First-principles data

With transition-state theory on r²SCAN+rVV10, we obtain for the reaction H* + H* → H2(g) (recombinative desorption) at the two atoms of one dimer (Si-H and Si-H) on H-passivated Si(001)-(2×1) with −3.0% biaxial in-plane strain (in-plane supercell area 2.22 nm²) (remark: this method missed its lab check on barriers) a log₁₀ of the first-order rate constant for barrier crossing at 400 °C, in s⁻¹ of -6.2, a log₁₀ of the first-order rate constant for barrier crossing at 600 °C, in s⁻¹ of -1.7, a log₁₀ of the first-order rate constant for barrier crossing at 800 °C, in s⁻¹ of 1.1 and a log₁₀ of the first-order rate constant for barrier crossing at 1000 °C, in s⁻¹ of 3.1.
With transition-state theory on rev-vdW-DF2//r²SCAN+rVV10, we obtain for the reaction F* + H* → HF(g) (recombinative desorption) at two bonded surface atoms (Ge-F and Ge-H) on Si(110) surface with all other surface sites capped by H (in-plane supercell area 1.25 nm²) (remark: r2SCAN+rVV10 missed its lab check on barriers) a log₁₀ of the first-order rate constant for barrier crossing at 400 °C, in s⁻¹ of -0.8, a log₁₀ of the first-order rate constant for barrier crossing at 600 °C, in s⁻¹ of 2.5, a log₁₀ of the first-order rate constant for barrier crossing at 800 °C, in s⁻¹ of 4.5 and a log₁₀ of the first-order rate constant for barrier crossing at 1000 °C, in s⁻¹ of 5.9.